DFT results

r2SCAN+rVV10//rev-vdW-DF2 run on the reaction SiH3OH* → SiH3* + OH* on Ru(10-15) (remark: the same calculation in rev-vdW-DF2 missed its lab check; it probably has a faster way to split; only an estimate, as no saddle converged; a reactant or product has no intact minimum) finished: transition-state energy relative to the gas-phase reactant = -2.02 eV
HSE06-D3(BJ)//r2SCAN+rVV10 run on bare monoclinic WO3(001), etch step HCl(g) → Cl (on 1 W) + H (on 1 O) (HCl splitting its H-Cl bond, starting over W and O), 1.08 nm² cell (remark: not checked against measurements) finished: binding energy of the reactant on the surface before reaction (negative if bound) = -0.57 eV, energy of the product relative to the separated reactants = -0.35 eV
r2SCAN meta-GGA run on a-In-Ga-O (cation ratio In:Ga = 1:5), Ga atom (bonded to 4 O at 1.85 to 1.88 Å), non-defective cell, melt-quench realization 2 (remark: such values missed their lab check; a learned potential made the glass) finished: nuclear quadrupole coupling constant C_Q of ⁷¹Ga = 12.9 MHz, asymmetry parameter η of the electric field gradient tensor = 0.21
binary-encounter-Bethe (BEB) theory on Hartree-Fock orbitals with an ωB97M-V threshold run on gaseous WO2Cl2, name: dichlorodioxotungsten (remark: not checked against measurements; Hartree-Fock's electronic state may differ from DFT's) finished: maximum total electron-impact ionization cross section = 11.7 Å², position of the maximum in the electron ionisation cross-section = 85 eV
RPBE//rev-vdW-DF2 run on acac adsorbed on Ni/Si-terminated NiSi(111), acac: acetylacetonate (remark: the same calculation in rev-vdW-DF2 missed its lab check) finished: formation energy w.r.t. CH4(g) + H2O(g) + H2(g) = 5.37 eV
r2SCAN meta-GGA run on interfacial Si in the Cu(111)/Ta-TaN(0001) coincidence interface (Ta-terminated TaN, WC structure type), solute coverage 1 atom per 0.66 nm², 4:3 coincidence cell, 30° rotation, TaN strained -0.6% and -0.6% (remark: not checked against measurements; an idealized interface, with no sites tried inside the TaN; the host has moments that may be an artifact; the conductor would break within itself first) finished: free-surface segregation energy of a solute from a substitutional site in bulk Cu to the Cu fracture surface (negative if bound) = -0.45 eV
r2SCAN+rVV10 on rescaled rev-vdW-DF2 geometries run on Al in place of one Co atom 2.1 Å below the Al/Co-terminated CoAl(110) surface (remark: the same calculation in rev-vdW-DF2 missed its lab check on pure metals; the slab may have a lower magnetic state) finished: substitution energy ΔE_sub (Al source: solid Al, Co sink: bulk ferromagnetic Co) = 0.86 eV, E_segr from a like site at 4.1 Å depth to this site (negative if exothermic) = -0.88 eV
r2SCAN+rVV10 run on (10-10) surface of GaN with one OH bonded to each outermost gallium atom and one H to each outermost nitrogen atom, etch step *Ga + *OH + HF(g) + H2O(g) → *Ga-F + H2O(g) + H2O(g) (HF turning OH into H2O, with H2O as the proton's relay), simulation box with 0.99 nm² in-plane area (remark: not checked against measurements) finished: activation energy Ea with respect to the adsorbed reactant state = 0.24 eV, ETS (relative to separated reactants) = -1.14 eV, ΔE‡_rev (adsorbed products → TS) = 0.32 eV, overall energy barrier (largest increase from any state to a subsequent one, including desorption) = 1.21 eV